Simulation summary

Q: What does HSE06 give for ruarsite (RuAsS)?
A: The magnetic moment is 0.0 μB per atom.

Task: estimate the r2SCAN result for triclinic ReNb3AgY11O28(011) surface (P1).
Answer: surface energy 0.8 J/m²

Q: What does r2SCAN give for LaScGeTe (P42/mmc)?
A: The formation energy is -1.2 eV per atom.

Q: What does r2SCAN+U give for PdWO4 (P-1)?
A: The calculated band gap is 0.7 eV.

Q: What does OFR2 give for WPt (Pmma)?
A: The magnetic moment is 0.0 μB per atom.

Task: estimate the r2SCAN+rVV10 result for cubic WVTi2(111) surface (Fm-3m).
Answer: work function 3.9 eV

Task: estimate the r2SCAN result for cubic ZrCaSb2 (Fd-3m).
Answer: calculated band gap 0.0 eV

Q: What does r2SCAN give for orthorhombic HfInNiTe2 (Pmna)?
A: The formation energy is -0.5 eV per atom.

Q: What does r2SCAN give for tetragonal AlMnN2 (I-42d)?
A: The density is 4.18 g/cm³, the energy above competing phases is 189 meV/atom and the cohesive energy is 5.02 eV/atom.

Q: What does r2SCAN give for orthorhombic RuCuO4 (Cmmm) (remark: with most of the surface rearranged)?
A: The mean surface energy of the equilibrium shape is 0.68 J/m², the share of the equilibrium shape on its main form of face is 67 %, the flatness of the equilibrium shape is 1.27, the elongation of the equilibrium shape is 1.09, the sphericity of the equilibrium shape is 0.88 and the formation energy of a 5 nm particle is -0.800 eV per atom.

In experiments on TiO2 (rutile, P42/mnm), the mean surface energy is 2.2 J/m² (calorimetry).
Q: What does r2SCAN give for the (110) surface of orthorhombic titanium dioxide (TiO2) (Pnnm)?
A: The surface energy is 0.4 J/m².

Task: estimate the r2SCAN result for Sr3Ca3CuNi4O15 (C2).
Answer: largest atomic moment 0.59 μB, magnetisation 0.00 T and lead of parallel spins over the best other order -4 meV per magnetic atom

Task: estimate the HSE06 result for trigonal Be15CaSe16 (P-3m1).
Answer: calculated band gap 2.0 eV

Task: estimate the r2SCAN result for orthorhombic ordered FeGa0.25Al0.75 (Pmmm).
Answer: volume 13 Å³ per atom

Task: estimate the r2SCAN result for orthorhombic LaCaGe3 (Fddd).
Answer: volume 26 Å³ per atom

Task: estimate the r2SCAN+rVV10 result for monoclinic Y2C3Te (C2/m).
Answer: formation energy -0.6 eV per atom